Q: What does HSE06 give for Zn$_{2}$BaO$_{3}$ [#36] (temperature: 300)?
A: The c-axis lattice thermal conductivity at 300 K from the Boltzmann transport equation with HSE06 is 3.89 W m-1 K-1.

Task: estimate the phonons alone in r2SCAN, at 300 K result for Hf$_{4}$MgN$_{5}$ [#87].
Answer: electron λ$_{mfp}$ (300 K, r2SCAN) 7.6 nm

Task: estimate the time-dependent r2SCAN result for Ir$_{2}$RuTe$_{6}$ [#12].
Answer: TDDFT principal electron energy-loss peak position 20.1 eV

Q: What does r2SCAN+D4 give for (C$_{2}$H$_{10}$N$_{2}$)Br$_{2}$ [#12]?
A: The net spin moment is 0.00 μ_B/atom.

Task: estimate the r2SCAN result for WC-type molybdenum monocarbide.
Answer: hyperbolic bandwidth 0.02 eV, chroma √(a*² + b*²) 5, L* value 75.6, a* (redness/greenness) 1, CIELAB b* -5 and minimum plasma energy over polarizations 3.76 eV

Task: estimate the r2SCAN result for Mg2InSbO6 [R3].
Answer: B$_{0}$ 167 GPa

Task: estimate the PBEsol result for CuBe2GaTe4 [I-42m] (temperature: 300).
Answer: largest principal value of the PBEsol BTE lattice thermal conductivity tensor at 300 K 22.62 W m-1 K-1, orientation-averaged κ$_{ph}$ at 300 K with all elements monoisotopic, from PBEsol Boltzmann transport 22.74 W m-1 K-1, PBEsol-BTE ratio of four-phonon to total scattering for heat-transporting modes at T = 300 K 13.0 %, Λ$_{50}$ (PBEsol phonon BTE, 300 K) 184.1 nm, phonon thermal conductivity in the a direction at 300 K from the BTE with PBEsol force constants 22.62 W m-1 K-1 and κ$_{L}$ along b at 300 K (BTE, PBEsol) 22.62 W m-1 K-1

Task: estimate the r2SCAN+rVV10 result for GaIrBa$_{2}$ [#160].
Answer: B$_{0}$ 21 GPa